Simulation summary

Task: estimate the HSE06 on r²SCAN geometries result for ZnO:Ta (P63mc, [Ta] = 2.6×10²¹ cm⁻³, 6.25% of Zn sites) (dopants neutral and periodically arranged, cell fixed at undoped r2SCAN, Wyckoff site symmetry 1, no SOC) (remark: not checked against measurements; the host is distorted throughout the cell; another form is close in energy, and other methods may prefer it; its carriers are neither clearly free nor bound).
Answer: VBM shift upon doping, with host-core alignment -0.053 eV, Bloch spectral weight of the VB edge 52 % and percentage contribution of tantalum to the valence band maximum (VBM) 0.1 %

Task: estimate the DFT-r2SCAN result for diamond (Fd-3m) with Te on 0.781% of the C sites (1.4×10²¹ cm⁻³) (periodic array of neutral dopants, at the undoped r2SCAN lattice, site symmetry 3m, no spin-orbit coupling) (remark: not checked against measurements; another form is close in energy, and other methods may prefer it).
Answer: VBM shift upon doping, with host-core alignment 0.045 eV, Bloch spectral weight of the VB edge 94 % and percentage contribution of tellurium to the valence band maximum (VBM) 3.5 %

Q: What does LAK on r²SCAN geometries give for GaSb (F-43m) with P on 3.12% of the Sb sites (5.5×10²⁰ cm⁻³) (periodic array of neutral dopants, at the undoped r2SCAN+rVV10 lattice, no spin-orbit coupling) (remark: not checked against measurements)?
A: The VBM shift upon doping, with host-core alignment is -0.030 eV, the Bloch spectral weight of the VB edge is 98 %, the percentage contribution of phosphorus to the valence band maximum (VBM) is 1.1 %, the change in CBM energy due to doping, with the host atom cores as reference is -0.081 eV, the Bloch character retained by the conduction band edge is 98 % and the P character at the bottom of the conduction band is 2.8 %.

Q: What does DFT-r2SCAN give for heavily doped GaSb (F-43m) with 1.56% substitution of Sb by S ([S] = 2.7×10²⁰ cm⁻³) (ordered doping with neutral centers, lattice parameters constrained to undoped r2SCAN+rVV10 values, excluding spin-orbit coupling) (remark: not checked against measurements)?
A: The VBM shift upon doping, with host-core alignment is -0.039 eV, the Bloch spectral weight of the VB edge is 97 % and the percentage contribution of sulfur to the valence band maximum (VBM) is 0.4 %.

Task: estimate the TASK on r²SCAN geometries result for heavily doped GaP (F-43m) with 3.12% substitution of P by Ge ([Ge] = 7.7×10²⁰ cm⁻³) (periodically repeated neutral dopants, lattice constants fixed at the undoped r2SCAN values, no SOC) (remark: not checked against measurements).
Answer: VBM shift upon doping, with host-core alignment 0.219 eV, Bloch spectral weight of the VB edge 86 %, percentage contribution of germanium to the valence band maximum (VBM) 9.7 %, change in CBM energy due to doping, with the host atom cores as reference 0.052 eV, Bloch character retained by the conduction band edge 99 % and Ge character at the bottom of the conduction band 0.6 %

Q: What does LAK on r²SCAN+rVV10 geometries give for P-doped γ-InSe (space group R3m), 3.12% P on the Se sublattice, 5.3×10²⁰ cm⁻³ (bulk van der Waals crystal, ordered neutral dopants on the site next to 3 In in the layer's lower half along z, lattice fixed at undoped-host r2SCAN+rVV10 values, 3m site, without spin-orbit coupling) (remark: not checked against measurements; another form is close in energy, and other methods may prefer it)?
A: The VBM shift upon doping, with host-core alignment is 0.134 eV, the Bloch spectral weight of the VB edge is 90 %, the percentage contribution of phosphorus to the valence band maximum (VBM) is 8.8 %, the change in CBM energy due to doping, with the host atom cores as reference is 0.055 eV, the Bloch character retained by the conduction band edge is 99 % and the P character at the bottom of the conduction band is 1.0 %.

Task: estimate the LAK on r²SCAN geometries result for SiGe (F-43m) with Zn on 6.25% of the Ge sites (1.5×10²¹ cm⁻³) (ordered alloy, periodic array of neutral dopants, at the undoped r2SCAN lattice, no spin-orbit coupling) (remark: not checked against measurements).
Answer: VBM shift upon doping, with host-core alignment 0.403 eV, Bloch spectral weight of the VB edge 84 %, percentage contribution of zinc to the valence band maximum (VBM) 9.1 %, change in CBM energy due to doping, with the host atom cores as reference 0.174 eV, Bloch character retained by the conduction band edge 97 % and Zn character at the bottom of the conduction band 2.0 %

Q: What does DFT-r2SCAN give for Zn2SnO4 (P4122) with In on 6.25% of the Zn sites (1.5×10²¹ cm⁻³) (periodic array of neutral dopants, site beside 6 O, at the undoped r2SCAN lattice, site symmetry 2, no spin-orbit coupling) (remark: not checked against measurements; another form is close in energy, and other methods may prefer it)?
A: The VBM shift upon doping, with host-core alignment is -0.066 eV, the Bloch spectral weight of the VB edge is 95 %, the percentage contribution of indium to the valence band maximum (VBM) is 0.2 %, the change in CBM energy due to doping, with the host atom cores as reference is -0.125 eV, the Bloch character retained by the conduction band edge is 99 % and the In character at the bottom of the conduction band is 3.9 %.

Task: estimate the TASK on r²SCAN geometries result for Zr-substituted rutile GeO2 (P42/mnm) ([Zr] = 7.5×10²⁰ cm⁻³, 2.08% of Ge sites) (periodically repeated neutral dopants, lattice constants fixed at the undoped r2SCAN values, no SOC) (remark: not checked against measurements).
Answer: VBM shift upon doping, with host-core alignment -0.005 eV, Bloch spectral weight of the VB edge 99 %, percentage contribution of zirconium to the valence band maximum (VBM) 0.0 %, change in CBM energy due to doping, with the host atom cores as reference 0.113 eV, Bloch character retained by the conduction band edge 96 % and Zr character at the bottom of the conduction band 0.2 %

Q: What does HSE06 on r²SCAN geometries give for heavily doped CdTe (F-43m) with 3.12% substitution of Te by As ([As] = 4.5×10²⁰ cm⁻³) (ordered doping with neutral centers, lattice parameters constrained to undoped r2SCAN+rVV10 values, excluding spin-orbit coupling) (remark: not checked against measurements)?
A: The VBM shift upon doping, with host-core alignment is 0.093 eV, the Bloch spectral weight of the VB edge is 95 %, the percentage contribution of arsenic to the valence band maximum (VBM) is 5.3 %, the change in CBM energy due to doping, with the host atom cores as reference is 0.016 eV, the Bloch character retained by the conduction band edge is 100 % and the As character at the bottom of the conduction band is 1.6 %.

Task: estimate the TASK on r²SCAN+rVV10 geometries result for 2H-WS2:Ge (P63/mmc, [Ge] = 7.7×10²⁰ cm⁻³, 2.08% of S sites) (3D bulk layered phase, charge-neutral ordered dopants, undoped r2SCAN+rVV10 cell, 3m dopant site, no spin-orbit) (remark: not checked against measurements; another form is close in energy, and other methods may prefer it).
Answer: VBM shift upon doping, with host-core alignment 0.070 eV, Bloch spectral weight of the VB edge 92 %, percentage contribution of germanium to the valence band maximum (VBM) 3.1 %, minority-spin VBM minus majority-spin VBM 0.079 eV, change in CBM energy due to doping, with the host atom cores as reference 0.010 eV and Bloch character retained by the conduction band edge 98 %

Q: What does TASK on r²SCAN+rVV10 geometries give for 2H-MoTe2 (P63/mmc) with S on 2.08% of the Te sites (5.4×10²⁰ cm⁻³) (bulk layered crystal, periodic array of neutral dopants, at the undoped r2SCAN+rVV10 lattice, no spin-orbit coupling) (remark: not checked against measurements)?
A: The VBM shift upon doping, with host-core alignment is 0.021 eV, the Bloch spectral weight of the VB edge is 98 %, the percentage contribution of sulfur to the valence band maximum (VBM) is 1.0 %, the change in CBM energy due to doping, with the host atom cores as reference is 0.001 eV, the Bloch character retained by the conduction band edge is 66 % and the S character at the bottom of the conduction band is 0.3 %.